Computed values

The (110) surface of chalcopyrite ZnSnAs2 in I-42d was studied in r2SCAN+rVV10 (remark: on (110), with the saddle 0.75 eV below the gas), where its Ea(H₂S(g) dissociative adsorption, this run's XC functional) equals 0.00 eV.